Within DFT-HSE06, ordered GeSe₀.₇₅S₀.₂₅ (P-1) is found to have a calculated Eg^dir of 1.47 eV.

Within DFT-HSE06, Zn2SnO4 (P4122) is found to have a calculated Eg^dir of 3.28 eV, a crystal density of 6.40 g/cc and an E_hull (compound itself excluded from the hull) of 8 meV/atom. Experiment gives Zn2SnO4 (spinel, Fd-3m) a density of 6.393 g/cm³ (X-ray density).